Task: estimate the r²SCAN+rVV10 result for AlTh2C2 (I4/mmm, No. 139) (face: (0 0 1)).
Answer: surface energy of the lowest termination of (001) 1.18 J/m² and work function of the lowest termination of (001) 3.18 eV

Task: estimate the r²SCAN+rVV10 result for BiAgOTe (P4/nmm, No. 129).
Answer: surface energy of the lowest termination of (001) 0.52 J/m² and work function of the lowest termination of (001) 5.31 eV